Computed values

r2SCAN gives LaSc₄S₆ (Cmcm, no. 63) a volume-normalized absorption cross section of a small nanosphere in water (400–700 nm) of 12 μm²/μm³ and a volume-normalized absorption cross section of a small nanosphere in water (700–1350 nm) of 22 μm²/μm³.
r2SCAN gives Ag4ZnAl (Cmmm) a volume-normalized absorption cross section of a small nanosphere in water (400–700 nm) of 24 μm²/μm³ and a volume-normalized absorption cross section of a small nanosphere in water (700–1350 nm) of 1.3 μm²/μm³.